## formation of Al(CH₃)₂ and CH₃Cl from Al(CH₃)₂Cl and CH₃ via gas-phase abstraction
ωB97M-V//ωB97X-D3(BJ) results
reaction enthalpy at 298 K: 168.8 kJ/mol
Gibbs energy of reaction at 100 °C and 1 bar: 168.6 kJ/mol
Gibbs energy of reaction at 200 °C and 1 bar: 168.8 kJ/mol
Gibbs energy of reaction at 300 °C and 1 bar: 169.3 kJ/mol
Gibbs energy of reaction at 400 °C and 1 bar: 169.9 kJ/mol

## CoSi₂(111) without adsorbates, its outer trilayer consisting of one Co plane between two Si planes, O atom (in C5O5W; bonded to C; one of 5 alike) of reacted W(CO)6 (split into C5O5W (on Co and Si) and CO (on Co)), adsorbed at an areal density of 0.91/nm²
r2SCAN on r2SCAN+rVV10 geometries results
remark: other products may be lower; a charge-transfer final state, so the main line may lie higher
Bader charge of O (with the core hole, counting its charge): -0.71 e
adsorbate's gain of Bader electrons with the core hole (which overstates the charge transfer): 0.77

## InGaZnO₄ (amorphous, bare surface), O atom (bonded to C; one of 5 alike) of intact adsorbed Mo(CO)6, adsorbed at an areal density of 0.86/nm²
r2SCAN+rVV10 results
remark: one small patch, and a learned potential made the glass
bond length O-C: 1.14 Å
height above the adsorbate-free surface's top heavy atom: 4.4 Å

## α-Al2O3 [R-3c], vacancy of Al, charge +2, spin 3/2, about C1 symmetry, nucleus: O with 4 Al at 1.86 to 1.98 Å, 2.3 Å from the atom with the most spin
PBEsol on HSE06 geometries results
remark: a lower, rearranged state exists; the state is in doubt
isotropic ¹⁷O hyperfine coupling a: -6.04 MHz
axial ¹⁷O hyperfine coupling b (A∥ = a + 2b): -7.68 MHz
quadrupole coupling eQVzz/h of ¹⁷O: 2.95 MHz
net spin on the atom (in its Voronoi cell): 0.140 electrons

## the gas-phase reaction SnH3(NH2) → SnH2(NH2) + H
ωB97M(2)//PBE0-D3(BJ) results
bond dissociation enthalpy at 298 K: 307.2 kJ/mol

## C1 Ta1 [Fm3̄m, #225], Al interstitial migration
PBEsol on r2SCAN geometries results
remark: not checked against measurements
migration barrier (in all three dimensions): 2.47 eV
solution energy at the highest saddle (against bulk Al): 10.72 eV

## Σ21 (4-21)[11-2] symmetric tilt grain boundary in CsCl-type NiAl
PBEsol + Landauer transport results
remark: the same calculation in r2SCAN missed its lab check on pure metals' clean boundaries
specific resistance: 0.596 fΩ m²
mean electron reflection probability: 38.1 %
Landauer conductance per area: 0.6388 ×10¹⁵ S/m²

## interstitial H in amorphous In-Ga-Zn oxide (In:Ga:Zn = 1:3:6), 154-atom sample no. 1, Fermi level at the conduction band minimum, against ½H2
r²SCAN results
remark: a learned potential made the glass; not checked against measurements
formation energy at the most stable site (charge +1): -1.07 eV
formation energy at the most stable site (charge -1, counting only the hydride at -1): 0.02 eV
formation energy at the most stable site (charge -1, as a hydroxyl beside two trapped electrons): -0.25 eV

## an isolated pair of neutral Mo and W atoms, lowest electronic state found, head-on collision, by centre-of-mass energy
scalar-relativistic r2SCAN results
remark: not checked against measurements; lacks spin-orbit coupling, which matters here
distance of closest approach (at 1 eV): 1.664 Å
distance of closest approach (at 3 eV): 1.615 Å
distance of closest approach (at 10 eV): 1.508 Å
distance of closest approach (at 30 eV): 1.357 Å
distance of closest approach (at 100 eV): 1.146 Å

## Ru1 Ti1 [Pm3̄m, #221], Mo diffusion via vacancies, substitutional on the Ru site, paired with a Ru vacancy, chemical potentials limited by the elemental phases or spontaneous vacancy formation, competing compounds neglected
optB86b-vdW on r2SCAN geometries results
remark: the same calculation in r2SCAN missed its lab check; an upper bound; diffusion in real samples may be far faster
activation energy of diffusion with equilibrium vacancies (Ru-rich): 6.85 eV
activation energy of diffusion with equilibrium vacancies (Ti-rich): 5.32 eV

## a free-standing (100) film of 6 cation layers cut from polar orthorhombic (Pca21) HfO2, polar axis c, with 2 × (O added as a peroxide) on each face per 25 Å² cell
r2SCAN+rVV10 results
remark: not checked against measurements
effective coordination number in cation layer 1 (counted from the surface, mean of both faces): 6.6
effective coordination number in cation layer 2 (counted from the surface, mean of both faces): 6.5
effective coordination number in cation layer 3 (counted from the surface, mean of both faces): 6.7

## the gas-phase dissociative electron attachment e⁻ + PtCl → Pt⁻ + Cl
CCSD(T)//ωB97X-D3(BJ) results
remark: not checked against measurements
thermochemical threshold energy at 0 K: 1.13 eV

## brookite-type TiO₂ in which cerium replaces 4 of the titanium atoms in 8 formula units, quasi-random site occupation (one cell), zero-stress geometry
r2SCAN+rVV10 results
remark: this method missed its lab check; the rutile cell is partly reconstructed; the brookite cell is partly reconstructed; these methods wrongly put other TiO2 phases below rutile; the brookite cell's phonons weren't tested
energy relative to the rutile phase: -93.5 meV per formula unit

## SiHF(ads) → SiF(ads) + H(ads) on Ti₅Si₃(0001) with mixed Si/Ti termination
optB88-vdW//rev-vdW-DF2 results
remark: the same calculation in rev-vdW-DF2 missed its lab check; the program warned about an electronic state; the barrier may be too low, as DFT didn't follow the whole path
activation barrier from the adsorbed reactant: 0.77 eV

## 4H-SiC, F incorporated on the C sublattice paired with an interstitial F atom (F_C–Fᵢ), 4H polytype, charge +1, spin 1/2, on the quasi-cubic site of C, about C1 symmetry, nucleus: Si with 1 F at 1.82 Å and 3 C at 1.83 to 1.86 Å, with the most spin
DD-PBE0 on HSE06 geometries results
remark: probably depends on the cell's size
net spin on the atom (in its Voronoi cell): 0.124 electrons

## gas-phase dissociative electron attachment e⁻ + CoMe(CO) → Co(CO)⁻ + CH3
r2SCAN-D4//ωB97X-D3(BJ) results
remark: not checked against measurements
thermochemical threshold energy at 0 K: 1.62 eV

## interstitial N at the asymmetric 52.2° grain boundary (3 -4 0)/(2 -11 10) (Σ75) in bcc Mo, site ranked 1 of 147 from the most stable by a learned potential, 0.67 solute atoms per nm²
r2SCAN + Landauer transport results
remark: this method missed its lab check on pure metals' clean boundaries
specific resistance added to the clean boundary's: 0.024 fΩ m²
specific resistance: 0.969 fΩ m²
mean electron reflection probability (incident from the (3 -4 0) grain): 53.6 %
mean electron reflection probability (incident from the (2 -11 10) grain): 52.9 %
Landauer conductance per area: 0.5501 ×10¹⁵ S/m²

## gaseous RuF(CO)⁻, triplet, anion of: carbonylfluororuthenium
B2GP-PLYP-D3(BJ)//ωB97X-D3(BJ) results
remark: the singlet is spin-contaminated, so the true gap is probably about twice this
electronic energy of the singlet relative to the triplet: 0.28 eV

## the gas-phase reaction BCl3 → BCl2 + Cl
rev-vdW-DF2//PBE0-D3(BJ) results
remark: not checked against measurements
reaction enthalpy at 298 K: 487.1 kJ/mol

## B3 Cr5 [I4/mcm, #140], r2SCAN lattice parameters and atomic positions
PBEsol + Boltzmann transport with a constant mean free path results
remark: not checked against measurements
transverse orbital magnetoresistance Δρ/ρ (averaged over three axes, with field times mean free path at 100 T nm): 4.5 %
transverse orbital magnetoresistance Δρ/ρ (averaged over three axes, with field times mean free path at 1000 T nm): 68 %
longitudinal orbital magnetoresistance Δρ/ρ (averaged over three axes, with field times mean free path at 100 T nm): 2.7 %
longitudinal orbital magnetoresistance Δρ/ρ (averaged over three axes, with field times mean free path at 1000 T nm): 32 %

## amorphous In-Ga-Zn-O (In:Ga:Zn = 4:2:3), Zn atom (bonded to 4 O; 2.39 Å from the defect) at interstitial H (charge -1; as a hydroxyl; nearest metals Zn at 2.4 Å, Ga at 2.5 Å, Zn at 3.0 Å, In at 3.2 Å and Ga at 3.3 Å)
LAK on r2SCAN geometries results
remark: such values missed their lab check; a learned potential made the glass; it may ionize in a larger cell; metals trap two of the electrons, and in HSE06 such forms are almost never as stable as charge +1; includes a lasting rearrangement of the glass
quadrupole coupling C_Q of ⁶⁷Zn: 11.9 MHz

## β-Si₃N₄ [P6₃/m, #176], Mg incorporated on the Si sublattice (Mg_Si), spin-polarized, total moment 2 μB at charge state 0 and 1 μB at charge state -1
HISS results
remark: from an extrapolated curve; such barriers missed their lab check, and real ones can be far lower
classical capture barrier from the configuration-coordinate curves (hole capture at charge -1): 0.00 eV
Marcus capture barrier (hole capture at charge -1): 0.00 eV

## gaseous MoO(OH)2⁻, anion of: dihydroxooxomolybdenum
ωB97M-V//ωB97X-D3(BJ) results
ground-state spin multiplicity: 2

## clean Ge(001)-2×1, strained by +1.5% in its plane, reaction Si2H6(g) → SiH3* + SiH3* (dissociative adsorption; the two halves go to facing atoms of two dimer rows) at whichever two nearby dimer atoms give the lowest path (bare Ge and bare Ge), 2.64 nm² cell
r2SCAN+rVV10 results
remark: this method missed its lab check on barriers; a lower path may exist
activation barrier (from the adsorbed state): 0.95 eV
transition-state energy (relative to the separated reactants): 0.40 eV
overall barrier (largest rise from any state to a later one): 0.95 eV

## [RuF₄(H₂O)₂]⁻ dissolved in water, octahedral, one unpaired electron
ωB97M-V/SMD//B3LYP-D4 with no outer waters results
intrinsic atomic orbital charge on Ru: 1.50 e
mean intrinsic atomic orbital charge per F ligand: -0.71 e
mean intrinsic atomic orbital charge per water ligand: 0.18 e
intrinsic atomic orbital charge on the most positive H: 0.435 e
spin population on Ru: 0.89

## Si(100)(2×1) with H–Si–Si–H dimers after taking up 1.7 × 10¹⁴ HCl/cm², recoil ejection of SiH2 from the surface, SiH₂ recoiling as a unit along the outward normal, bound to the surface by 2 Si–Si bonds, its Si initially 1.82 Å below the uppermost atom, 1.18 nm² supercell at 0 K
PBEsol on r2SCAN geometries results
remark: the same calculation in r2SCAN missed its lab check on differences between elements' cohesive energies
frozen-atom removal energy (to take neutral SiH2 far away with every atom frozen): 5.08 eV

## bare Ru(0001), reaction SiMe3(NHSiMe3) → C6H18NSi2* + H* (by C-H scission; SiMe3(NHSiMe3) = hexamethyldisilazane), 1.01 nm² cell
rev-vdW-DF2//r2SCAN+rVV10 results
remark: not checked against measurements
reaction energy (from the separated reactants to the adsorbed products, with the surface annealed): -1.61 eV

## amorphous Ga-Zn oxide (Ga:Zn = 5:1), Ga atom (neighbours O at 1.79, 1.84, 1.87 and 1.87 Å; nearest metal Zn at 3.02 Å; 4.48 Å from the defect) at an O vacancy (charge +1; the missing O was bonded to 3 Ga; nearest metals Ga at 1.6 Å, Ga at 2.3 Å, Ga at 2.5 Å, Ga at 2.9 Å and Ga at 3.3 Å)
LAK on r2SCAN geometries results
remark: a learned potential made the glass; it may ionize in a larger cell; this form is never the stable one in HSE06
net s spin on the atom (in its PAW sphere): 0.005 electrons
net p spin on the atom (in its PAW sphere): 0.003 electrons
net d spin on the atom (in its PAW sphere): 0.001 electrons

## zinc-blende ZnSe, Ru incorporated on the Zn sublattice (Ru_Zn)
HSE results
highest stable charge: 2 e
lowest stable charge: -1 e

## conversion of Al(N(CH₃)₂)3* and Ti(CH₃)Cl₃* to Al(N(CH₃)₂)3Cl* and Ti(CH₃)Cl₂* on aluminum-terminated γ-TiAl(110)
rev-vdW-DF2 results
Ti-Cl distance in the transition state (breaking bond): 2.93 Å
Al-Cl distance in the transition state (forming bond): 2.76 Å
magnitude of the transition state's imaginary frequency (rigid slab): 127 cm-1
net Bader charge on the adsorbate in the transition state: -2.23 e
zero-point correction to the forward barrier: 0.00 eV

## B1 Pt2 [P6₃/mmc, #194], r2SCAN lattice parameters and atomic positions
r²SCAN results
remark: the lattice has imaginary phonons at 295 K in one or more functionals
mean Fermi velocity: 6.27 ×10⁵ m/s

## Al3 Ti1 [I4/mmm, #139], Hf incorporated on the Al sublattice (Hf_Al), lowest-energy inequivalent site
RPBE on r2SCAN geometries results
remark: not checked against measurements
solution energy (against bulk Hf and bulk Al): 0.52 eV